Computed values

1. electron-attachment-induced NO loss from gas-phase Fe(CO)(NO)2 giving Fe(CO)(NO)⁻: ωB97M-V//ωB97X-D3(BJ) (remark: not checked against measurements; spin-contaminated) minimum energy thermochemically required for the reaction at 0 K 0.60 eV
2. gas-phase dissociative ionization e⁻ + (SiMe2OMe)2O → CH3OSi(CH3)OSi(CH3)2OCH3⁺ (rearranged) + CH3 + 2 e⁻, parent molecule: 1,3-dimethoxytetramethyldisiloxane: B2GP-PLYP-D3(BJ)//ωB97X-D3(BJ) (remark: not checked against measurements) minimum energy thermochemically required for the reaction at 0 K 8.70 eV
3. the gas-phase dissociative electron attachment e⁻ + W(CF3)F5 → W(CF3)F4 + F⁻: PBE0-D3(BJ)//ωB97X-D3(BJ) (remark: not checked against measurements) minimum energy thermochemically required for the reaction at 0 K 1.11 eV
4. the gas-phase ion-pair formation e⁻ + TiCpCl3 → TiCl3⁻ + Cp⁺ + e⁻: B2GP-PLYP-D3(BJ)//ωB97X-D3(BJ) (remark: not checked against measurements) minimum energy thermochemically required for the reaction at 0 K 9.71 eV
5. AlF2⁺ formation from gas-phase AlF2Cl (e⁻ + AlF2Cl → AlF2⁺ + Cl + 2e⁻): ωB97M-V//ωB97X-D3(BJ) (remark: not checked against measurements) minimum energy thermochemically required for the reaction at 0 K 13.62 eV
6. gas-phase ion-pair formation e⁻ + Mo(C4H6)(CO)2 → Mo(CO)2⁻ + 1,3-C4H6⁺ + e⁻, ligand: butadiene: ωB97M-V//ωB97X-D3(BJ) (remark: not checked against measurements) minimum energy thermochemically required for the reaction at 0 K 10.64 eV
7. electron-impact dissociative attachment of AlH2(OH) gas forming AlH(OH) and H⁻: r²SCAN-D4//ωB97X-D3(BJ) (remark: not checked against measurements) minimum energy thermochemically required for the reaction at 0 K 2.72 eV
8. gas-phase dissociative ionization e⁻ + MoOCl(OMe) → MoO(OMe) + Cl⁺ + 2 e⁻: PBE0-D3(BJ)//ωB97X-D3(BJ) (remark: not checked against measurements) minimum energy thermochemically required for the reaction at 0 K 17.26 eV
9. gas-phase dissociative electron attachment e⁻ + Ag(CNMe) → Ag + CNMe⁻ (as loosely held pieces), CNMe: methyl isocyanide: B2GP-PLYP-D3(BJ)//ωB97X-D3(BJ) (remark: not checked against measurements) minimum energy thermochemically required for the reaction at 0 K 0.47 eV
10. gas-phase dissociative ionization e⁻ + SnMe2Br2 → SnMe2Br + Br⁺ + 2 e⁻: r²SCAN-D4//ωB97X-D3(BJ) (remark: not checked against measurements) minimum energy thermochemically required for the reaction at 0 K 15.26 eV
11. dissociative electron attachment to gas-phase IrO2Br yielding IrOBr⁻ + O: r²SCAN-D4//ωB97X-D3(BJ) (remark: not checked against measurements; a ground state's spin is unsure) minimum energy thermochemically required for the reaction at 0 K 2.74 eV
12. BH(PH3)⁺ formation from gas-phase BH2(PH3) (e⁻ + BH2(PH3) → BH(PH3)⁺ + H + 2e⁻): CCSD(T)//ωB97X-D3(BJ) (remark: not checked against measurements) minimum energy thermochemically required for the reaction at 0 K 11.18 eV
13. the gas-phase dissociative ionization e⁻ + InMe(PH3) → InMe⁺ + PH3 + 2 e⁻: CCSD(T)//ωB97X-D3(BJ) (remark: not checked against measurements) minimum energy thermochemically required for the reaction at 0 K 7.55 eV
14. AlCl(OH2)⁺ formation from gas-phase AlCl2(OH2) (e⁻ + AlCl2(OH2) → AlCl(OH2)⁺ + Cl + 2e⁻): ωB97M-V//ωB97X-D3(BJ) (remark: not checked against measurements) minimum energy thermochemically required for the reaction at 0 K 11.03 eV
15. electron-impact dissociative attachment of BCl2 gas forming BCl and Cl⁻: ωB97M-V//ωB97X-D3(BJ) (remark: not checked against measurements) minimum energy thermochemically required for the reaction at 0 K -0.21 eV
16. gas-phase dissociative attachment (e + Ni(CO) → CO + Ni⁻): CCSD(T)//ωB97X-D3(BJ) (remark: not checked against measurements; some of this molecule's thresholds have a large triples correction) minimum energy thermochemically required for the reaction at 0 K 0.83 eV